Compound  Symmetry  Method  Remark  Total magnetic moment per atom [μ_B/atom]
Gd3Ta4Ge4  I4/mmm, no. 139  DFT-r2SCAN  -  2.04
CaY3Mn4Si4  P4mm, no. 99  DFT-r2SCAN  -  0.00
NH4ReO4  I41/a  DFT-PBE  -  0.00
sodium aurate (NaAuO2)  C2/m, no. 12  DFT-PBE  -  0.00
IrSnBi3Br2  C2/m, no. 12  DFT-PBE  -  0.00
SrMn2O4  P21/m, no. 11  DFT-r2SCAN  -  0.00
rhombohedral chromium(III) selenide  R-3, no. 148  DFT-r2SCAN  -  1.20
PtBe  P63/mmc, no. 194  DFT-r2SCAN  -  0.00
LiSiB  F-43m, no. 216  DFT-r2SCAN  -  0.00
LuTiO3 perovskite  -  r²SCAN+U+rVV10  -  0.20
LiCu2Ge  Fm-3m  DFT-r2SCAN  -  0.00
Li4Cr5O10  R-3m  DFT-r2SCAN  the magnetic order is undecided  0.42